{"formula": "C (100) (Fd-3m)/CaGa2As2 (10-14) (R-3m) interface", "xc": "r2SCAN+rVV10 with HSE06 band edges", "VBO (film − the substrate) [eV]": -1.50, "CBO (film − the substrate) [eV]": 3.40}
{"formula": "AuGa/β-Ga2O3 (-201)", "xc": "r2SCAN", "interface energy [J m-2]": 0.97}
{"formula": "Ag (111)–B-type pentoxide-type Nb2O5 (111) interface", "xc": "r2SCAN+rVV10", "remark": "this method failed a lab check: a work of adhesion's change between two substrates", "work of separation [J m-2]": 0.62, "W_ad (capped at 2γ_metal) [J m-2]": 0.62, "contact angle (CA) [degrees]": 120}
{"formula": "Mo (110)–SiO2 (100) (rutile type) interface", "xc": "r2SCAN+rVV10", "equilibrium interface separation d_eq [Å]": 1.88}
{"formula": "TiN (100) (Fm-3m)/CdP2 (100) (Pna21) junction", "xc": "r2SCAN+rVV10", "remark": "this method failed a lab check: work of separation", "work of separation [J m-2]": 0.70}
{"formula": "SrO2 (001) (I4/mmm)/Si (100) (Fd-3m) junction", "xc": "r2SCAN+rVV10", "work of separation [J m-2]": 3.76, "shortest distance across the interface [Å]": 1.58, "interface dipole Δ [eV]": -1.02}
{"formula": "HfZrO4 (001) (P-1) [baddeleyite (001)]/C (100) (Fd-3m) junction", "xc": "r2SCAN+rVV10", "work of separation [J m-2]": 2.71, "shortest distance across the interface [Å]": 1.43, "interface dipole Δ [eV]": -1.52}
{"formula": "P6/mmm SrAg5(10-10) on P-31m BaSb2O6(11-20)", "xc": "r2SCAN+rVV10", "shortest distance across the interface [Å]": 2.32, "interface dipole Δ [eV]": -2.07}
{"formula": "P (010) (Cmce)/LaAlO3 (110) (Pm-3m) junction", "xc": "r2SCAN+rVV10", "work of separation [J m-2]": 0.41, "shortest distance across the interface [Å]": 2.77, "interface dipole Δ [eV]": -0.02}
{"formula": "Tl (0001)–CoO-terminated delafossite-type PtCoO2 (01−11) interface", "xc": "r2SCAN+rVV10", "work of separation [J m-2]": 1.68, "W_ad (capped at 2γ_metal) [J m-2]": 0.94, "contact angle (CA) [degrees]": 0, "equilibrium interface separation d_eq [Å]": 1.43}
{"formula": "ScPd3 (100) (Pm-3m) on a MgB7 (010) (Imma) substrate", "xc": "r2SCAN+rVV10 with HSE06 band edges", "remark": "this method failed a lab check: a barrier's change between two metals on one substrate", "Schottky barrier Φ_n [eV]": 1.22, "Schottky barrier Φ_p [eV]": 0.93}
{"formula": "Ca0.5Pb0.5SnO3/Ba0.5Sr0.5TiO3 on Ba0.5Sr0.5TiO3(001)", "xc": "a dielectric-dependent hybrid + spin-orbit coupling", "VBO (first layer − the second layer) [eV]": 0.513, "computed energy gap of the first layer [eV]": 3.452, "computed energy gap of the second layer [eV]": 3.286}
{"formula": "Ni(001) on ZrO2(110) (polar orthorhombic hafnia structure)", "xc": "r2SCAN+rVV10", "equilibrium interface separation d_eq [Å]": 1.98}
{"formula": "AgInS2 (101) (I-42d)/PbSe (100) (Fm-3m) junction", "xc": "r2SCAN+rVV10", "work of separation [J m-2]": 0.47, "shortest distance across the interface [Å]": 2.67, "interface dipole Δ [eV]": 1.39}
{"formula": "Ga2O3 (0001) (R-3c)/Au (111) (Fm-3m) junction", "xc": "r2SCAN+rVV10", "remark": "an idealized interface; this method failed its lab check", "clamped-ion inverse interface capacitance [m²/F]": -1.9, "interface contribution to EOT (frozen ions) [Å]": -0.7}
{"formula": "CuPd (110)–wolframite-type ZnWO4 (010) interface", "xc": "r2SCAN+rVV10", "equilibrium interface separation d_eq [Å]": 2.13}